{"compound": "LiPSe2", "space_group": "Cc", "system": "+2.4% biaxial strain in the (100) plane, other dimensions held", "method": "HSE06@PBE", "calculated band-gap energy [eV]": 1.84}
{"compound": "BaSrZr2O6", "space_group": "P4/mmm", "system": "+3% biaxial strain in the (001) plane, other dimensions held", "method": "HSE06@PBE", "calculated band-gap energy [eV]": 4.88}
{"compound": "Ti2NTe", "space_group": "Pmm2", "system": "fixed Hf2NTe cell", "method": "LAK", "calculated band-gap energy [eV]": 0.00}
{"compound": "HfNbCr2Mo4", "space_group": "P4/mmm", "method": "GGA-PBEsol", "calculated band-gap energy [eV]": 0.00}